Compound, Symmetry, Theory, Volume-normalised absorption cross-section of a small spherical particle in water over 400–700 nm [μm²/μm³], Volume-normalised absorption cross-section of a small spherical particle in water over 700–1350 nm [μm²/μm³]
intermetallic ZrGa6Al, Cmmm, DFT-r2SCAN, 7.4, 2.5
Zr5Ge3P, P63/mcm, DFT-r2SCAN, 13, 4.9
USi3, Pm-3m, DFT-r2SCAN, 11, 3.7
Sc4Pt3Cu, R-3m, DFT-r2SCAN, 31, 5.6
intermetallic MnZn, P4/nmm, DFT-r2SCAN, 16, 6.0
intermetallic LaNiIrAl5, Imm2, DFT-r2SCAN, 17, 5.3
barium gallium germanide (Ba2Ga3Ge), Fmmm, DFT-r2SCAN, 13, 4.5
MgNiSi, I4/mmm, DFT-r2SCAN, 23, 6.6
V6IrGa, Pm-3, DFT-r2SCAN, 10, 2.9
TiSb, P213, DFT-r2SCAN, 12, 5.0
intermetallic Ba3Al2, Cmmm, DFT-r2SCAN, 31, 8.5
CaMgPd2, P4/mmm, DFT-r2SCAN, 33, 3.4
intermetallic Ti3Ni12Sn, P4/mmm, DFT-r2SCAN, 9.3, 2.1
intermetallic La5Ni2Cu5, C2/m, DFT-r2SCAN, 21, 5.1
titanium tin sulfide (TiSnS2), P6_3/mmc, DFT-r2SCAN, 24, 6.7
hafnium gold silicide (HfAuSi), Cmcm, DFT-r2SCAN, 11, 5.3